Calculated properties

At the transition-state theory on rev-vdW-DF2//r2SCAN+rVV10 level, the reaction O-H* + Hf(OiPr)4 → O-Hf(OiPr)3* + iPrOH (Hf(OiPr)4 = tetraisopropoxohafnium) on OH-terminated amorphous TiO2 (4.1 OH nm⁻²) (1.46 nm² periodic slab, gas held at 10 Pa) (remark: this method missed its lab check on sticking probabilities; no saddle was found; one patch of a glass that a learned potential made; the path is probably at a poor site) shows a log10 of the reaction probability per collision (250 °C) of 0.0.
According to transition-state theory on optB88-vdW//r2SCAN+rVV10, the reaction MoOCl4 → MoOCl3* + Cl* at a full inhibitor layer of 3-hexyne (bound by hexyne → C6H9* + ½ H2; 3.4 per nm²), less one molecule per cell, on clean tungsten (110) surface (1.48 nm² periodic slab, gas held at 10 Pa) (remark: not checked against measurements; from a constrained structure, not a true saddle; with estimated vibrations) has a log10 of the reaction probability per collision (400 °C) of 0.0.
At the transition-state theory on optB88-vdW//r2SCAN+rVV10 level, the reaction O-H* + Zr(NMe2)4 → O-Zr(NMe2)3* + HNMe2 (Zr(NMe2)4 = tetrakis(dimethylamido)zirconium) on O-covered TiN(111) (1 ML O in the sites the next N layer would occupy), 1/3 of the O carrying H (0.93 nm² periodic slab, gas held at 10 Pa) (remark: r2SCAN+rVV10 missed its lab check on sticking probabilities; a lower, reacted state exists; from a constrained structure, not a true saddle; with estimated vibrations) shows a log10 of the reaction probability per collision (250 °C) of 0.0.
At the transition-state theory with Eckart tunneling on ωB97M-V//ωB97X-D3(BJ) level, the gas-phase reaction Si(CH3)2(N(CH3)2)2 + SiH(OSiH3)3 → Si(CH3)2(N(CH3)2)(Si(OSiH3)3) + HN(CH3)2 (second reactant: a molecular model of a hydride; surface modeled: silica) (remark: not checked against measurements) shows a log10 of the reaction probability per collision (100 °C, high-pressure limit) of -33.1, a log10 of the reaction probability per collision (200 °C, high-pressure limit) of -27.5, a log10 of the reaction probability per collision (300 °C, high-pressure limit) of -23.8 and a log10 of the reaction probability per collision (400 °C, high-pressure limit) of -21.3.
According to transition-state theory with Eckart tunneling on ωB97M-V//ωB97X-D3(BJ), the oxidative addition Ni(PF3)3(g) + HCl(g) → NiHCl(PF3)3(g) (remark: this method missed its lab check on rates; may be far slower at low pressure) has a log10 of the reaction probability per collision (100 °C, high-pressure limit) of -5.9, a log10 of the reaction probability per collision (200 °C, high-pressure limit) of -5.6, a log10 of the reaction probability per collision (300 °C, high-pressure limit) of -5.3 and a log10 of the reaction probability per collision (400 °C, high-pressure limit) of -5.1.
At the transition-state theory on rev-vdW-DF2//r2SCAN+rVV10 level, the reaction Mo(PhEt)2 → Mo(PhEt)* + PhEt (Mo(PhEt)2 = bis(ethylbenzene)molybdenum) on amorphous Si3N4 with 4.3×10¹⁴ cm⁻² NH2 and 4.3×10¹⁴ cm⁻² NH (1.16 nm² periodic slab, gas held at 10 Pa) (remark: this method missed its lab check on sticking probabilities; a lower path may exist; a structure isn't fully relaxed; an upper limit; from a constrained structure, not a true saddle; its edge-sharing tetrahedra may be unusually reactive; one patch of a glass that a learned potential made; the slab has a lower form; with estimated vibrations) shows a log10 of the reaction probability per collision (250 °C) of -16.9.
At the transition-state theory with Eckart tunneling on ωB97M-V//ωB97X-D3(BJ) level, the gas-phase reaction Hf(CH3O)3Cp + cyclo[NHSiH2NHSiH2] → Hf(NHSiH2NHSiH2(cyclo[CHCHCHCHCH]))(CH3O)3 (second reactant: a molecular model of a silazane ring of two Si; surface modeled: silicon nitride) (remark: not checked against measurements; another of the model's groups binds in the highest saddle, which may lie too low; a structure keeps a stray imaginary mode) shows a log10 of the reaction probability per collision (100 °C, high-pressure limit) of -16.1, a log10 of the reaction probability per collision (200 °C, high-pressure limit) of -14.2, a log10 of the reaction probability per collision (300 °C, high-pressure limit) of -12.9 and a log10 of the reaction probability per collision (400 °C, high-pressure limit) of -12.0.
At the transition-state theory on r2SCAN+rVV10 level, the reaction OH* + tBuCOOH → O2CtBu* + H2O (tBuCOOH = pivalic acid) on amorphous HfO2 with 6.7 OH per nm² (1.19 nm² cell, gas at 10 Pa) (remark: this method missed its lab check on sticking probabilities; an upper limit; no saddle was found; one patch of a glass that a learned potential made; with estimated vibrations) shows a log10 of the reaction probability per collision (250 °C) of 0.0.
At the transition-state theory with Eckart tunneling on ωB97M-V//ωB97X-D3(BJ) level, the gas-phase ligand exchange MoO2F2 + SiH2Cl2 → MoO2ClF + SiH2ClF (remark: not checked against measurements) shows a log10 of the reaction probability per collision (100 °C, high-pressure limit) of -12.2, a log10 of the reaction probability per collision (200 °C, high-pressure limit) of -10.8, a log10 of the reaction probability per collision (300 °C, high-pressure limit) of -9.8 and a log10 of the reaction probability per collision (400 °C, high-pressure limit) of -9.2.
According to transition-state theory with Eckart tunneling on ωB97M-V//ωB97X-D3(BJ), In(CH3)3 + SiHCl3 → In(SiCl3)(CH3)2 + CH4 (silylation, gas phase) (remark: not checked against measurements) has a log10 of the reaction probability per collision (100 °C, high-pressure limit) of -23.7, a log10 of the reaction probability per collision (200 °C, high-pressure limit) of -20.0, a log10 of the reaction probability per collision (300 °C, high-pressure limit) of -17.5 and a log10 of the reaction probability per collision (400 °C, high-pressure limit) of -15.7.
At the transition-state theory with Eckart tunneling on ωB97M-V//ωB97X-D3(BJ) level, NbF5 + Si2H6 → Nb(SiH3)F4 + SiH3F (silylation, gas phase) (remark: not checked against measurements; part of the path wasn't followed, so the barrier may be higher) shows a log10 of the reaction probability per collision (100 °C, high-pressure limit) of -19.3, a log10 of the reaction probability per collision (200 °C, high-pressure limit) of -16.3, a log10 of the reaction probability per collision (300 °C, high-pressure limit) of -14.4 and a log10 of the reaction probability per collision (400 °C, high-pressure limit) of -13.0.
According to transition-state theory with Eckart tunneling on ωB97M-V//ωB97X-D3(BJ), the gas-phase ligand exchange SiH(N(CH3)2)3 + AlH3 → SiH2(N(CH3)2)2 + AlH2(N(CH3)2) (remark: not checked against measurements; overstated, as the saddle lies below the reactants) has a log10 of the reaction probability per collision (100 °C, high-pressure limit) of 0.0, a log10 of the reaction probability per collision (200 °C, high-pressure limit) of -0.5, a log10 of the reaction probability per collision (300 °C, high-pressure limit) of -1.3 and a log10 of the reaction probability per collision (400 °C, high-pressure limit) of -1.9.
At the transition-state theory on optB88-vdW//r2SCAN+rVV10 level, the reaction Mo(C6H6)2 → C12H11Mo* + H* (by C-H scission) at a full inhibitor layer of aniline (bound by aniline → C6H6N* + ½ H2; 2.6 per nm²), less one molecule per cell, on clean molybdenum (110) surface (1.54 nm² periodic slab, gas held at 10 Pa) (remark: not checked against measurements; a structure isn't fully relaxed; with estimated vibrations) shows a log10 of the reaction probability per collision (250 °C) of 0.0.
According to transition-state theory with Eckart tunneling on ωB97M-V//ωB97X-D3(BJ), the gas-phase ligand-exchange reaction TaCl5 + SiH2I2 → TaCl4I + SiH2ClI (remark: not checked against measurements) has a log10 of the reaction probability per collision (100 °C, high-pressure limit) of -15.4, a log10 of the reaction probability per collision (200 °C, high-pressure limit) of -13.3, a log10 of the reaction probability per collision (300 °C, high-pressure limit) of -12.0 and a log10 of the reaction probability per collision (400 °C, high-pressure limit) of -11.1.
According to transition-state theory on rev-vdW-DF2//r2SCAN+rVV10, the reaction O-H* + Ru(EtCp)2 → O-Ru(EtCp)* + EtCpH (Ru(EtCp)2 = bis(ethylcyclopentadienyl)ruthenium) at a full inhibitor layer of butylphosphonic acid (bound by BuPO3H2 + OH* → PC4H10O3* + H2O; 1.4 per nm²) on amorphous WO3 with 4.1 × 10¹⁴ OH/cm² (model of W native oxide) (1.46 nm² periodic slab, gas held at 10 Pa) (remark: not checked against measurements; an upper limit; from a constrained structure, not a true saddle; one patch of a glass that a learned potential made; with estimated vibrations) has a log10 of the reaction probability per collision (250 °C) of -10.7.
According to transition-state theory with Eckart tunneling on ωB97M-V//ωB97X-D3(BJ), the gas-phase ligand exchange Pt(MeCp)(CH3)3 + SiH2I2 → Pt(MeCp)(CH3)2I + SiH2ICH3 (remark: not checked against measurements; part of the path wasn't followed, so the barrier may be higher) has a log10 of the reaction probability per collision (100 °C, high-pressure limit) of -27.8, a log10 of the reaction probability per collision (200 °C, high-pressure limit) of -23.5, a log10 of the reaction probability per collision (300 °C, high-pressure limit) of -20.6 and a log10 of the reaction probability per collision (400 °C, high-pressure limit) of -18.6.